{"compound": "cobaltous carbonate (CoCO3)", "space_group": "#167", "system": "neutral O vacancy (VO), O-rich", "method": "r²SCAN+U", "energy of formation [eV]": 5.16}
{"compound": "MgZn3Se4", "space_group": "#121", "system": "neutral Se vacancy (VSe), Se-rich", "method": "r2SCAN meta-GGA", "energy of formation [eV]": 3.94}
{"compound": "In2GeS", "space_group": "#122", "system": "neutral S vacancy (VS), S-rich", "method": "r²SCAN+rVV10", "energy of formation [eV]": 2.90}
{"compound": "Sr6CaZr(BO3)6", "space_group": "#148", "system": "neutral B vacancy (VB), B-rich", "method": "r2SCAN meta-GGA", "energy of formation [eV]": 8.60}
{"compound": "shandite-type Ni3Sn2S2", "space_group": "R-3m", "system": "neutral S vacancy, S-rich", "method": "r2SCAN meta-GGA", "energy of formation [eV]": 2.31}
{"compound": "ScMn6Ge6", "space_group": "#191", "system": "neutral Sc vacancy (VSc), Sc-rich", "method": "r2SCAN meta-GGA", "energy of formation [eV]": 3.51}
{"compound": "C49 HfSi2", "space_group": "Cmcm", "system": "neutral Si vacancy, site 4c at 0 0.45 0.25, Si-rich", "method": "r2SCAN meta-GGA", "energy of formation [eV]": 0.49}
{"compound": "ScNi2", "space_group": "Fd-3m", "system": "neutral Ni vacancy, Ni-rich", "method": "r2SCAN meta-GGA", "energy of formation [eV]": 2.28}